Q: What does r2SCAN meta-GGA give for Ti3PtC (space group Cmcm)?
A: The modulus of rigidity (G) is 86 GPa and the E is 225 GPa.

Task: estimate the r2SCAN meta-GGA result for SnCu$_{5}$Y (space group #62).
Answer: modulus of rigidity (G) 49 GPa and E 130 GPa

Q: What does r2SCAN meta-GGA give for colquiriite-type AlSrLiF$_{6}$?
A: The modulus of rigidity (G) is 32 GPa and the E is 82 GPa.
Measurements on it find a Young's modulus of 109 GPa (trigonal, 300 K).

Q: What does r2SCAN+rVV10 give for Li3GdI3Br3 (space group R3)?
A: The modulus of rigidity (G) is 12 GPa and the E is 30 GPa.

Task: estimate the r2SCAN meta-GGA result for Ni$_{7}$Li$_{6}$ (space group #166).
Answer: modulus of rigidity (G) 39 GPa and E 100 GPa

Q: What does r2SCAN+rVV10 give for PrRb$_{2}$Cl$_{5}$ (space group #62)?
A: The modulus of rigidity (G) is 12 GPa and the E is 30 GPa.

Q: What does DFT (PBEsol) give for Sc$_{5}$SiSe$_{4}$ (space group #87)?
A: The modulus of rigidity (G) is 51 GPa and the E is 128 GPa.

Q: What does r2SCAN meta-GGA give for ordered Cd$_{0.5}$Zn$_{0.5}$Se (space group #122)?
A: The modulus of rigidity (G) is 21 GPa and the E is 57 GPa.

Task: estimate the r2SCAN meta-GGA result for Ti$_{2}$ScO$_{5}$ (space group #63).
Answer: modulus of rigidity (G) 73 GPa and E 192 GPa

Q: What does r2SCAN meta-GGA give for CuGaCr4S8 (space group F-43m)?
A: The modulus of rigidity (G) is 48 GPa and the E is 124 GPa.

Q: What does r2SCAN meta-GGA give for V$_{2}$As$_{4}$O$_{15}$ (space group #4)?
A: The modulus of rigidity (G) is 28 GPa and the E is 67 GPa.

Task: estimate the r2SCAN meta-GGA result for SnHgAg$_{2}$TeSe$_{3}$ (space group #8).
Answer: modulus of rigidity (G) 13 GPa and E 35 GPa

Q: What does r2SCAN meta-GGA give for Al$_{35}$SbAs$_{36}$ (space group #164)?
A: The modulus of rigidity (G) is 42 GPa and the E is 109 GPa.

Q: What does r2SCAN meta-GGA give for RhNiSr$_{2}$ (space group #38)?
A: The modulus of rigidity (G) is 20 GPa and the E is 52 GPa.

Q: What does r2SCAN meta-GGA give for FeRb$_{3}$S$_{3}$ (space group #64)?
A: The modulus of rigidity (G) is 8 GPa and the E is 21 GPa.

Q: What does r2SCAN meta-GGA give for V2WO6 (space group P42/mnm)?
A: The modulus of rigidity (G) is 103 GPa and the E is 267 GPa.

Task: estimate the r2SCAN meta-GGA result for Bi$_{2}$Sc$_{4}$O (space group #139).
Answer: modulus of rigidity (G) 40 GPa and E 102 GPa

Q: What does r2SCAN meta-GGA give for Rb$_2$MoS$_4$ (rubidium tetrathiomolybdate) (space group Pnma)?
A: The modulus of rigidity (G) is 9 GPa and the E is 22 GPa.

Q: What does r2SCAN meta-GGA give for Al$_{8}$GeO$_{14}$ (space group #26)?
A: The modulus of rigidity (G) is 74 GPa and the E is 188 GPa.

Q: What does r2SCAN meta-GGA give for Al$_{4}$GdCa (space group #216)?
A: The modulus of rigidity (G) is 55 GPa and the E is 132 GPa.

Q: What does r2SCAN+rVV10 give for PtRb$_{2}$C$_{2}$ (space group #164)?
A: The modulus of rigidity (G) is 18 GPa and the E is 48 GPa.

Q: What does r2SCAN meta-GGA give for InPd$_{5}$Si (space group #123)?
A: The modulus of rigidity (G) is 59 GPa and the E is 157 GPa.

Task: estimate the r2SCAN meta-GGA result for Ga$_{3}$Pt$_{2}$ (space group #164).
Answer: modulus of rigidity (G) 46 GPa and E 124 GPa

Task: estimate the r2SCAN meta-GGA result for Th$_{2}$CN (space group #166).
Answer: modulus of rigidity (G) 88 GPa and E 226 GPa